Q: What does r2SCAN meta-GGA give for NbRhSr4O8 (No. 65)?
A: The Nb rms displacement from equilibrium along a, ⟨u_a²⟩^(1/2), at 298 K is 0.051 Å, the square root of the b-axis mean-square displacement of Nb at 298 K is 0.065 Å, the root-mean-square displacement of niobium along the c axis at 298 K is 0.051 Å, the O rms displacement from equilibrium along a, ⟨u_a²⟩^(1/2), at 298 K is 0.096 Å, the square root of the b-axis mean-square displacement of O at 298 K is 0.087 Å and the root-mean-square displacement of oxygen along the c axis at 298 K is 0.095 Å.

Task: estimate the r2SCAN meta-GGA result for thortveitite (Sc2Si2O7) (No. 12).
Answer: O rms displacement from equilibrium along a, ⟨u_a²⟩^(1/2), at 298 K 0.078 Å, square root of the b-axis mean-square displacement of O at 298 K 0.090 Å and root-mean-square displacement of oxygen along the c axis at 298 K 0.083 Å